Computed values

Ba5Zr2P3 (space group P-1)
functional: r2SCAN meta-GGA
E_form: -0.9 eV/atom

ScNb3Mn4Be4 (space group P-4m2)
functional: r2SCAN meta-GGA
E_form: -0.1 eV/atom

InAlSnO5 (space group P63mc)
functional: r2SCAN+rVV10
E_form: -2.2 eV/atom

NaVS2 (space group I-42d)
functional: r2SCAN meta-GGA
E_form: -1.2 eV/atom

Zn4SnO5 (space group R-3m)
functional: r2SCAN+rVV10
E_form: -1.4 eV/atom

Cr5O12 (space group R-3c)
functional: r2SCAN+U
E_form: -1.8 eV/atom
experiment: Cr5O12 (Pbcn): formation enthalpy = -2888.9 kJ/mol (298 K)

Y2Br3 (space group C2/m)
functional: r2SCAN+rVV10
E_form: -1.8 eV/atom

Nb5Ge4 (space group Pnma)
functional: r2SCAN meta-GGA
E_form: -0.5 eV/atom